According to r2SCAN, a Zn atom (bonded to 4 O; 2.10 Å from the defect) at an O vacancy (charge +2; the missing O was bonded to 2 In and 1 Zn; nearest metals Zn at 2.1 Å, In at 2.5 Å, In at 2.5 Å, Zn at 2.6 Å and In at 3.4 Å) in amorphous In-Zn-O with In:Zn = 5:1 (remark: not checked against measurements; a learned potential made the glass; without the cell's charged background, about 0.2 eV higher per unit of positive charge; with the core hole its sign may differ) has a Zn 1s binding energy shift without final-state effects, relative to the Zn average in the defect-free film of 0.10 eV and a Zn 1s binding energy shift in the initial-state approximation, relative to the same atom without the defect of 0.18 eV. At the HSE06 on r2SCAN geometries level, an In atom (neighbours O at 2.13, 2.15, 2.15, 2.19 and 2.21 Å; nearest metal In at 3.29 Å; 5.07 Å from the defect) at an O vacancy holding one H (charge 0; as H on metal; the missing O was bonded to 1 In, 1 Ga and 1 Zn; nearest metals Ga at 2.0 Å, In at 2.1 Å, Zn at 2.5 Å, Zn at 3.3 Å and Zn at 3.7 Å) in amorphous indium gallium zinc oxide with an atomic ratio of In:Ga:Zn = 5:1:6 (remark: a learned potential made the glass; it may ionize in a larger cell; this form is never the stable one in HSE06) shows a l = 0 component of the spin population in the atom's PAW augmentation sphere of 0.002 electrons, a np↑ − np↓ within the atomic PAW sphere of 0.001 electrons and a nd↑ − nd↓ in the atom's PAW sphere of 0.000 electrons. According to harmonic transition-state theory on RPBE//rev-vdW-DF2, the reaction Rh(CH2CHCHCH2)(Cp)* → Rh(cyclo[CCHCHCHCH])(CH2CHCHCH2)* + H* on Rh(211) precovered with 7.9 NH per nm² (1.78 nm² cell) (remark: may be too fast, as any rise to the separated fragments isn't counted) has a log10 of the reactive sticking probability at 300 °C, assuming no blocking by the layer of -29.8. At the PBEsol at r2SCAN's lattice level, a defect pair of a hydrogen interstitial defect and a sodium atom occupying a copper lattice site in cuprite (copper(I) oxide) (charge +1, C1 symmetry, local vibrational mode: the 2nd highest of 6, a bend or wag of H across its bond to O) (remark: the structure may be metastable in r2SCAN) shows a harmonic vibrational wavenumber of 801 cm^-1. According to r2SCAN ΔSCF on r2SCAN+rVV10 geometries, a surface Zn atom (bonded to 3 O, and to Si of the adsorbate; 0.3 Å above the adsorbate-free surface's top heavy atom) beside the adsorbed product of the step Si2Cl6 → SiCl3* + SiCl3* (SiCl3 = trichlorosilyl) on pristine wurtzite ZnO(10-10) (coverage = 0.75/nm2) (remark: its lab check passed, but had no case like this; the product may have lower forms) has a ΔEB(Zn 2p3/2) relative to the substrate line of 0.80 eV, an initial-state contribution to the Zn 2p3/2 core-level shift relative to the substrate peak of 1.14 eV and a final-state relaxation term in BE(Zn 2p3/2) − BE(substrate Zn 2p3/2) of -0.34 eV. According to r2SCAN, H_i defect in amorphous In-Si oxide, cation ratio In:Si = 5:1 (q = -1, hydroxyl site: O coordinated by In (2.12 Å), In (2.20 Å), next O 1.78 Å away from H) (remark: a learned potential made the glass; this method's wavenumbers just missed their lab check) has an O-H stretching vibration wavenumber without anharmonic correction of 3420 cm^-1, a d_O-H of 0.979 angstrom and a Bader charge of the hydrogen atom of 0.60 e. According to HSE06 (relaxed in HSE06), interstitial O in amorphous InGaZnO4 (at a site where it rests at charge 0 as a peroxide ion, with O bonded to Ga at 2.04 Å, Zn at 2.16 Å, In at 2.27 Å, and O bonded to Ga at 2.06 Å, Ga at 2.15 Å, In at 2.42 Å, Fermi level at the conduction band minimum, against ½O2) (remark: a learned potential made the glass; not checked against measurements, and a related check on crystals missed; one site in one model; a lower form of another sort isn't counted) has a formation energy of the defect in the -1 charge state of 0.25 eV. At the r2SCAN level, a free-standing [110] NW (diameter 1.05 nm) of hafnium nitride [No. 225] (24-atom Hf12N12 repeat unit, axial transport at 300 K, atomic-sphere projection) (remark: magnetic here, unlike the bulk, perhaps spuriously) shows a ballistic conductance projected onto the under-coordinated atoms, normalised to the total of 67.0 %. At the r2SCAN+rVV10 level, a free-standing wurtzite (P6_3mc) ZnO(0001) slab with 7 cation layers (2×2 cell, with 2 × (OH⁻ added on the positive face and H⁺ added on the negative face), doped with 1 Ga for Zn and 1 N for O per 36 Å² cell, dopants in the outermost cation layer at the polarization's positive face) (remark: not checked against measurements; sensitive to the arrangement of H) shows a Δ[E_vac(+P face) − E_vac(−P face)] on doping of 1.07 eV. According to r2SCAN-D4//ωB97X-D3(BJ), the gas-phase dissociative electron attachment e⁻ + MnCp(CO)2(NH3) → MnCp(CO)(NH3)⁻ (as loosely held pieces) + CO (remark: not checked against measurements; the double hybrid and the other functionals disagree) has a reaction threshold energy from thermochemistry at 0 K of 1.69 eV. At the r2SCAN + one-dimensional multiphonon theory with HSE06 coupling level, a cobalt atom occupying a gallium lattice site in β-gallium(III) oxide [No. 12] (on Ga bonded to 6 O at 2.00 Å on average, magnetization 1 μB per cell at charge +1 and 0 μB per cell at charge 0) (remark: the spin is unsure; a lower electronic state was found; the host also self-traps holes; from an extrapolated curve; such values missed their lab check badly, and real capture can be far faster) shows a direct multiphonon hole capture cross-section at 300 K, charge state 0 of 2.3e-16 cm². According to RPBE//r2SCAN+rVV10, the reaction Ni(CH3COO)* + CH3COOH(g) → Ni(CH3COO)2* + 0.5 H2(g) at the added Ni atom (originally bonded to 3 Ni) on Ni(111) (one adatom) (A = 1.30 nm² per surface cell) (remark: not checked against measurements) has a ΔE_rxn for the ligand-uptake step of 0.20 eV. At the LC-ωPBE-D3(BJ)/SMD//B3LYP-D4 level, NH3-mediated Ti–O bond hydrolysis in Ti(OH)3–OTi(OH)3 (TiO2 cluster model) in water (3 additional explicit water molecules, 1 M etchant, hydrolysis) (remark: this method missed its lab check; B3LYP-D4 and ωB97M-V disagree, so the saddle may be misplaced; the metal has fewer neighbors than in many solids, so may react far more easily than its film; the metal may hold too few waters; ωB97M-V's barriers on metals are below measured ones; forms with a further bridge, which can be much lower, were left out) shows a common logarithm of the transition-state theory (TST) rate per bond per second in 1 molar etchant at 25 °C of 6.1. At the HISS level, interstitial nitrogen in wurtzite aluminum nitride (total magnetic moment 1 μB for q = +2 and 2 μB for q = +1) (remark: such barriers missed their lab check, and real ones can be far lower) shows a classical thermal barrier for hole capture from the 1D configuration-coordinate model, starting charge state +1 of 0.06 eV and a Marcus barrier for valence-band hole capture by the +1 charge state of 0.09 eV. At the r2SCAN level, cadmium diffusion by exchange with a vacancy in titanium trialuminide [No. 139] (substituting for Al, as a complex with a vacant Al site) shows a QTAIM (Bader) net atomic charge of Cd at the saddle point of -1.00 e, a magnetic moment of Cd at the transition state of 0 μB, a defect relaxation volume in the saddle-point configuration of 4.3 Å3, a closest Cd-Al contact in the saddle-point configuration of 2.72 angstrom and a closest Cd-Ti contact in the saddle-point configuration of 2.88 angstrom. According to HSE06, a defect pair of a sulfur atom occupying an oxygen lattice site and a sulfur atom occupying an oxygen lattice site in monoclinic hafnia (charge +1, spin 1/2, on the O site with 3 Hf at a mean 2.08 Å and the O site with 3 Hf at a mean 2.08 Å, about C1 symmetry, nucleus: O with 3 Hf at 2.08 to 2.12 Å, 2.6 Å from the atom with the most spin) (remark: this charge is never the stable one) has an isotropic ¹⁷O HFCC of -15.4 MHz, a ¹⁷O dipolar hyperfine coupling T (A∥ = a_iso + 2T) of -6.55 MHz, a ¹⁷O nuclear quadrupole coupling e²Qq/h of -1.15 MHz, a quadrupolar asymmetry parameter ηQ of 0.59, a Voronoi spin population of the atom of 0.040 electrons and a local s-channel spin population (PAW-sphere projection) of 0.002 electrons.